{"compound": "Zr3GaC2", "space_group": "P6_3/mmc", "method": "r2SCAN", "D_calc [g/cm^3]": 6.46, "decomposition energy ΔEd (compound minus competing phases) [meV/atom]": 0, "cohesive energy per atom [eV per atom]": 6.77, "D(EF) [per eV per atom]": 0.24}